Computed values

With DFT-r2SCAN, we obtain for In2ZnGeO6 (space group R3, No. 146) a static dielectric constant ε0 of 14.7.
Calculations on Ni3La7 (space group P63mc, No. 186) with DFT-r2SCAN yield a specific surface energy of the easiest face in its most favourable termination of 0.76 J m-2.
With DFT-r2SCAN, we obtain for PdAs2 (space group Pnnm, No. 58) a G-modulus of 52 GPa and a modulus of elasticity of 136 GPa.
Calculations on Ba6Sm2CoAl3O15 (space group Cc) with DFT-r2SCAN yield an average volume per atom of 15.0 A^3/atom.